compound	symmetry	case	method	calculated smallest direct gap [eV]
C4H6As10	No. 14	P = 2 GPa	HSE06+D3(BJ)	0.252